| compound | space group | case | functional | result |
|---|---|---|---|---|
| B1 Ba3 N3 | Cmcm, No. 63 | - | r2SCAN | net magnetic moment μ 0.0 μB/atom |
| cesium copper oxide CsCuO2 | Cmcm, No. 63 | temperature: 300 | Boltzmann equation in PET-MAD, on a structure that the potential relaxed and DFT didn't | Tr(κL)/3 at 300 K (BTE, ML interatomic potential) 3.26 W/(m·K); lattice contribution to the thermal conductivity at 300 K, maximum over all directions (Boltzmann transport, machine-learnt potential) 8.60 W/(m·K); phonon thermal conductivity κph in the direction where it is lowest, from the Boltzmann equation with an ML potential at 300 K 0.53 W/(m·K); max-to-min anisotropy ratio of the phonon thermal conductivity at 300 K from BTE calculations with a machine-learned force field 16.07; Tr(κL)/3 of the isotope-pure crystal at 300 K from the phonon Boltzmann equation with an ML interatomic potential 3.37 W/(m·K); average fractional linewidth Γ/ω at T = 300 K from the phonon BTE with an ML potential 6.84 % |